Computed values

[DFT (PBEsol)] ordered Mg₀.₅Cd₀.₅F₂ (Cmmm, No. 65), V_{Mg}×, in-plane biaxial strain of +1.5%, (010)-oriented ({110} in the tetragonal setting), supercell size 24 atoms: average outward displacement of the defect's nearest neighbors = 0.267 Å, largest displacement magnitude among host-lattice atoms = 0.311 Å